Calculated properties

We ran r2SCAN on Sr2Ca2Pt3 (#166) and found that its interband part of Im ε(ω) at a photon energy of 3 eV is 7.8 and its interband part of Im ε(ω) at a photon energy of 5 eV is 4.3.

We ran r2SCAN+U on langbeinite K2Ni2(SO4)3 and found that its calculated VBM–CBM gap is 4.25 eV.

We ran r2SCAN on TaMnFeAl (#216) and found that its average Ta Bader charge is 0.47 e, its average Mn Bader charge is -0.43 e, its average Fe Bader charge is -0.81 e and its average Al Bader charge is 0.77 e.

When Li2Sc(HPO4)(PO4) (#4) is calculated with r2SCAN, the calculated VBM–CBM gap is 5.45 eV.

When Ba8Ag2Ge (#8) is calculated with r2SCAN, the 5p-projected electron count per Ba site in the occupied bands is 6.0, the centroid of the occupied Ba 5p PDOS (EF = 0) is -14.59 eV, the 4d-projected electron count per Ag site in the occupied bands is 9.9, the centroid of the occupied Ag 4d PDOS (EF = 0) is -4.86 eV, the 4s-projected electron count per Ge site in the occupied bands is 1.8 and the centroid of the occupied Ge 4s PDOS (EF = 0) is -7.41 eV.

We ran r2SCAN on Co5Ni (#189) and found that its average volume per atom is 10.6 Å3/atom.

When La4IrGe (#11) is calculated with r2SCAN, the calculated VBM–CBM gap is 0.00 eV.

When Ag4Au2Sn (#12) is calculated with r2SCAN, the average Ag Bader charge is 0.08 e, the average Au Bader charge is -0.42 e and the average Sn Bader charge is 0.51 e.

We ran r2SCAN on Y2HfPd9 (P4/mmm) and found that its plasma frequency is 4.01 eV, its root mean square (RMS) electron velocity on the Fermi surface is 6.53 ×10⁵ m/s, its ρ0λ product is 21.5 ×10⁻¹⁶ Ω m², its lowest plasma frequency ωp is 4.00 eV, its largest principal plasma frequency is 4.02 eV and its resistivity–mean free path product along the best axis is 20.4 ×10⁻¹⁶ Ω m².

We ran r2SCAN on Sc2Hf2Sn2C (#139) and found that its heat of formation is -0.72 eV per atom.

We ran r2SCAN+rVV10 on Sr2Ca2Bi2Se (#139) and found that its bulk modulus is 36 GPa.

When TiPt3Ga (#15) is calculated with r2SCAN, the average Ti Bader charge is 1.62 e, the average Pt Bader charge is -0.77 e and the average Ga Bader charge is 0.69 e.

We ran r2SCAN on RuRhIn2 (Fm-3m) and found that its average Ru Bader charge is -0.59 e, its average Rh Bader charge is -0.71 e and its average In Bader charge is 0.65 e.

We ran r2SCAN+rVV10 on SrCaIrAl (#160) and found that its bare intraband plasma frequency ħω_p is 3.38 eV, its minimum principal-axis bare plasma energy ħω_p,min is 3.17 eV, its lowest-energy plasmon is 8.52 eV, its solar absorptance at zero transmittance is 42 %, its visible light transmittance of a 10 nm film is 35 % and its width of the hyperbolic frequency range is 0.00 eV.

We ran r2SCAN+rVV10 on C13H15N2O5PS (#2) and found that its electron band mass is 15.00 m_0.

When ZnSc6Se3S2 (#12) is calculated with r2SCAN, the zinc electric field gradient (Vzz) is 0.39 ×10²¹ V/m², the zinc electric field gradient (EFG) asymmetry parameter is 0.23, the Zn quadrupolar coupling constant CQ (absolute value) is 1.16 MHz, the highest Zn NQR frequency is 0.344 MHz, the sulfur electric field gradient (Vzz) is -0.08 ×10²¹ V/m² and the sulfur electric field gradient (EFG) asymmetry parameter is 0.61.

We ran r2SCAN on Mn3CoAl4 (#123) and found that its heat of formation is -0.37 eV per atom.

When Li5Ni4AlO10 (#1) is calculated with r2SCAN+U, the splitting between the top valence band and the next same-spin band is 0.07 eV.

We ran r2SCAN+rVV10 on C10H16CaCuO10 (P-1) and found that its average atomic basin volume of calcium from Bader analysis is 11.8 Å^3, its average atomic basin volume of copper from Bader analysis is 11.7 Å^3, its average atomic basin volume of hydrogen from Bader analysis is 5.6 Å^3, its average atomic basin volume of carbon from Bader analysis is 6.9 Å^3 and its average atomic basin volume of oxygen from Bader analysis is 16.1 Å^3.

We ran r2SCAN+rVV10 on C12H18BrNO3 (#4) and found that its E(VB) − E(VB−1) is 0.01 eV.

We ran r2SCAN with spin–orbit coupling on double perovskite Sr2CaTeO6 and found that its spin-splitting energy ΔE (VB) is 0.00 meV, its linear-in-k valence-band spin-splitting parameter is 0.00 eV Å, its SOC-induced conduction-band spin splitting is 0.00 meV and its linear spin-splitting coefficient of the conduction band is 0.00 eV Å.

When C16H14Cl2O3 (P21) is calculated with r2SCAN+rVV10, the average atomic basin volume of carbon from Bader analysis is 9.2 Å^3, the average atomic basin volume of hydrogen from Bader analysis is 5.7 Å^3, the average atomic basin volume of oxygen from Bader analysis is 15.2 Å^3 and the average atomic basin volume of chlorine from Bader analysis is 30.3 Å^3.

We ran r2SCAN on Y2Pd3Ag4 (#12) and found that its interband part of Im ε(ω) at a photon energy of 0.5 eV is 53, its interband part of Im ε(ω) at a photon energy of 0.75 eV is 38, its interband part of Im ε(ω) at a photon energy of 1 eV is 26, its interband part of Im ε(ω) at a photon energy of 1.25 eV is 19, its interband part of Im ε(ω) at a photon energy of 1.5 eV is 14 and its interband part of Im ε(ω) at a photon energy of 2 eV is 11.

When YSc4Mg5 (P4/mmm) is calculated with r2SCAN, the average Y Bader charge is 0.98 e, the average Sc Bader charge is 0.90 e and the average Mg Bader charge is -0.92 e.